DFT results

## NbTa5Mo6 [Immm]
PET-OMat-S (machine-learned potential) results
bulk modulus K: 220 GPa

## Hf2Mn3Ir [R-3m], spins 120° order
DFT (LDA) results
remark: doubtful
average volume per atom: 13.9 A^3/atom

## hexagonal NaKRbP [P6$_3$mc]
PBEsol+SOC results
calculated smallest direct gap: 0.263 eV

## tetragonal diniobium nitride (Nb$_2$N) [I4$_1$/amd]
MS-PBEl results
density of states N(E) averaged over approximately E$_F$ ± 0.2 eV: 0.487 states/eV per atom